compound, space group, system, functional, remark, result
HfBi₂, Pnnm, "at the r2SCAN equilibrium geometry, lattice constants ordered c < a < b", PBEsol + Boltzmann transport with a constant relaxation time, "the same calculation in r2SCAN missed its lab check on Hall coefficients for a constant mean free path; without dispersion, so weakly bound layers or chains may lie too far apart; the mean Hall coefficient's sign depends on the scattering that is assumed; so anisotropic that a polycrystal's value can lie far from the mean", ordinary weak-field Hall coefficient at 295 K (negative if electron-like) (field along a) 9.00 ×10⁻¹⁰ m³/C; ordinary weak-field Hall coefficient at 295 K (negative if electron-like) (field along b) -6.59 ×10⁻¹⁰ m³/C; ordinary weak-field Hall coefficient at 295 K (negative if electron-like) (field along c) -10.9 ×10⁻¹⁰ m³/C; ordinary weak-field Hall coefficient at 295 K (negative if electron-like) (averaged over directions) -2.82 ×10⁻¹⁰ m³/C
"aqueous conversion of [Cu(C2H2O2S)(H2O)2]⁻ (distorted T-shaped, singlet, ligand bound by 1 thiol S) to [Cu(C2H2O2S)(H2O)]⁻ (T-shaped, singlet, ligand bound by 1 carboxyl O and 1 thiol S)", -, "balanced by liquid water; ligand, in any protonation state: thioglycolate", PBE0-D3(BJ)/SMD//B3LYP-D4 with no outer waters, not checked against measurements, standard Gibbs energy change at 25 °C -7.6 kJ/mol
melt-quenched amorphous InGaZnO₄ (quench rate 3 K/ps), -, "O atom (bonded to 3 Ga; 2.57 Å from the defect) at an O vacancy holding two H (charge 0; as two H on metals; the missing O was bonded to 3 Ga; nearest metals Ga at 1.6 Å, Ga at 2.1 Å, Ga at 2.8 Å, Ga at 2.9 Å and Zn at 3.3 Å)", HSE06 on r²SCAN geometries, such values missed their lab check; a learned potential made the glass; includes a lasting rearrangement of the glass, quadrupole coupling C_Q of ¹⁷O 5.42 MHz
isolated Cu adatom on one Rh layer pseudomorphic with Ru(0001), -, -, PBEsol, the same calculation in r2SCAN+rVV10 missed its lab check on metal adatoms; the added element's arrangement is assumed, adsorption energy from the free atom (negative if bound) -3.387 eV